Calculated properties

At the rigid-ion Morse (force field) level, Li2TiO3 [C2/c] (biaxially strained by -2.4% in the (001) plane) shows an energy relative to the unstrained structure of 9.301 meV atom⁻¹ and a direction-averaged in-plane stress σ_ip (positive for tension) of -7.310 GPa.

According to PBE, SrCaNCl [R3m] (biaxially strained by +1.2% in the (0001) plane) has an energy relative to the unstrained structure of 2.328 meV atom⁻¹ and a direction-averaged in-plane stress σ_ip (positive for tension) of 1.434 GPa.

According to PET-OMAD-S+D3(BJ) (machine-learned potential), MoSTe [P-3m1] (biaxially strained by -3% in the (0001) plane) has an energy relative to the unstrained structure of 25.20 meV atom⁻¹ and a direction-averaged in-plane stress σ_ip (positive for tension) of -7.133 GPa.

According to SevenNet-0 (machine-learned potential), ZrVSe4 [Pc] (-2.4% biaxial strain in the (001) plane) has an energy relative to the unstrained structure of 9.074 meV atom⁻¹ and a direction-averaged in-plane stress σ_ip (positive for tension) of -2.803 GPa.

According to MACE-MPA-0 (machine-learned potential), chalcostibite-type CuSbSe2 (biaxially strained by +3% in the (001) plane) has an energy relative to the unstrained structure of 7.876 meV atom⁻¹ and a direction-averaged in-plane stress σ_ip (positive for tension) of 1.576 GPa.

At the PET-OMat-S+D3(BJ) (machine-learned potential) level, ordered Sc0.6Ga0.4N [I4/mmm] (biaxially strained by -1.2% in the (001) plane) shows an energy relative to the unstrained structure of 3.899 meV atom⁻¹ and a direction-averaged in-plane stress σ_ip (positive for tension) of -5.021 GPa.

According to PET-OMat-S (machine-learned potential), TaVCN [P31m] (+1.5% uniaxial strain along [11-20]) has an energy relative to the unstrained structure of 3.498 meV atom⁻¹ and a σ_uniaxial (tensile > 0) of 7.355 GPa.

According to PBEsol, Cd7Si [P4/mmm] (-0.5% uniaxial strain along [001]) (remark: doubtful: the k-mesh, or the interpolation on it, may be too coarse) has an energy relative to the unstrained structure of 0.160 meV atom⁻¹.